First-principles data

At the r2SCAN on HSE06 geometries level, a substitutional Ca impurity at the Al site neighboring a substitutional F impurity at the O site (CaAl–FO) in sapphire (Al₂O₃) (charge +1, spin 1/2, about C1 symmetry, nucleus: O with 4 Al at 1.87 to 2.17 Å and 1 O at 2.12 Å, with the most spin) shows an e²qQ/h for ¹⁷O of -7.22 MHz and a ∫(ρ↑ − ρ↓) dV over the atom's Voronoi cell of 0.439 electrons.
According to r2SCAN on HSE06 geometries, Co on Hf's site in HfZrO4 (space group Pc) (polar orthorhombic phase, Hf and Zr in alternate (001) planes, charge -2, spin 3/2, about C1 symmetry, nucleus: O with 1 Hf at 2.09 Å, 2 Zr at 2.11 to 2.19 Å and 1 Co at 2.26 Å, 2.26 Å from the atom with the most spin) (remark: the sign means little, as η is near 1) has an e²qQ/h for ¹⁷O of 0.82 MHz.